[DFT-LDA] SmNi4P2 in Pnnm (remark: 4f moments left out): magnetic moment = 0.0 μB/atom
[GGA-PBEsol] MoZn in Cmme: cell volume per atom = 15 Å³/atom